{"compound": "H/Si(111)", "system": "neutral Pb atom on Si's site, surface supercell of 1.15 nm²", "method": "HSE06-D3(BJ)//r²SCAN+rVV10", "remark": "r2SCAN+rVV10 missed its lab check", "segregation energy from the eighth atomic layer to the top atomic layer (negative if favourable) [eV]": 0.22, "energy of segregation from the 8th to the 2nd atomic layer (negative when favoured) [eV]": 0.00, "energy change on moving the substituent from the eighth atomic layer to the third (negative if favourable) [eV]": -0.10, "E_seg(8→4) (negative = favourable) [eV]": -0.02}
{"compound": "H/Si(111)", "system": "neutral N atom on Si's site, surface supercell of 1.15 nm²", "method": "HSE06-D3(BJ)//r²SCAN+rVV10", "remark": "r2SCAN+rVV10 missed its lab check; includes a rearrangement of the surface", "segregation energy from the eighth atomic layer to the top atomic layer (negative if favourable) [eV]": -0.69, "energy of segregation from the 8th to the 2nd atomic layer (negative when favoured) [eV]": -0.68, "energy change on moving the substituent from the eighth atomic layer to the third (negative if favourable) [eV]": -0.06, "E_seg(8→4) (negative = favourable) [eV]": -0.15}
{"compound": "H-covered diamond(111)", "system": "neutral P atom on C's site, simulation cell of area 0.88 nm²", "method": "RPBE//r²SCAN+rVV10", "remark": "r2SCAN+rVV10 missed its lab check; a carrier lies partly on the slab's underside; a state is metallic, and so sensitive to the k-mesh", "segregation energy from the eighth atomic layer to the top atomic layer (negative if favourable) [eV]": -1.88, "segregation energy from the eighth atomic layer to the second atomic layer (negative if favourable) [eV]": -0.91, "segregation energy from the eighth atomic layer to the third atomic layer (negative if favourable) [eV]": -0.29, "segregation energy from the eighth atomic layer to the fourth atomic layer (negative if favourable) [eV]": -0.12, "segregation energy from the eighth atomic layer to the top atomic layer, with that site's H gone to the gas as ½ H2 (negative if favourable) [eV]": -3.91}